Within r2SCAN+rVV10, the reaction Ge-S + H2 → Ge-H + H-S of one molecule with one Ge-S bond in non-crystalline GeS2 (pre-reaction complex at one 2.25 Å bond chosen for a low-energy transition state, attacked Ge bonded to 4 S, leaving S bonded to 2 Ge, Ge–S–Ge angle 104°) (remark: a learned potential made the glass; other bonds change too; the molecule is no longer intact at the start) is found to have a Ge···S separation of the attacked centre and the leaving atom of 4.04 Å, a d(Ge–H) between the attacked atom and the attacking atom from the molecule of 6.70 Å, a distance between the molecule's attacking and transferred hydrogen atoms of 0.75 Å and a distance d(S–H) between the leaving and transferred atoms of 6.36 Å.